{"compound": "PbSe", "space_group": "F-43m", "method": "rev-vdW-DF2", "remark": "doubtful", "energy per atom referenced to the Pm-3m structure [meV/atom]": 67.82}
{"compound": "YAlO3", "space_group": "I4/mcm", "method": "PBEsol", "remark": "doubtful: it includes the strain energy of another functional's geometry", "energy per atom referenced to the Pm-3m structure [meV/atom]": -83.73}
{"compound": "tetragonal PbTiO3", "method": "WC", "remark": "doubtful: it includes the strain energy of another functional's geometry", "energy per atom referenced to the Pm-3m structure [meV/atom]": -11.81}
{"compound": "CsPbCl3", "space_group": "I4/mcm", "method": "r2SCAN", "remark": "doubtful: it includes the strain energy of another functional's geometry", "energy per atom referenced to the Pm-3m structure [meV/atom]": -7.70}
{"compound": "NaNbO3", "space_group": "R3c", "method": "PBEsol", "energy per atom referenced to the Pm-3m structure [meV/atom]": -22.73}
{"compound": "Bi", "space_group": "P4/nmm", "method": "PET-OMAD-S (machine-learned potential)", "energy per atom referenced to the Pm-3m structure [meV/atom]": 0.00}
{"compound": "cubic PbHfO3", "space_group": "Pm-3m", "system": "Pmmm prior to relaxation", "method": "PW91", "energy per atom referenced to the Pm-3m structure [meV/atom]": 0.00}
{"compound": "tausonite (SrTiO3)", "system": "Pmmm prior to relaxation", "method": "revPBE", "remark": "doubtful: it includes the strain energy of another functional's geometry", "energy per atom referenced to the Pm-3m structure [meV/atom]": -0.01}
{"compound": "rhombohedral BaTiO3", "method": "PBE", "energy per atom referenced to the Pm-3m structure [meV/atom]": -13.36}